According to HSE06 hybrid DFT, near-interface N_O plus F in an a-SiO2/a-InGaZnO4 stack (1.3 Å into the amorphous InGaZnO4 from interface 1) (remark: one site in one model; includes a wider rearrangement of the stack; its depth differs with its charge; not checked against measurements) has a binding energy of F relative to a free F atom (positive if bound), charge state 0 before and after binding of 2.84 eV.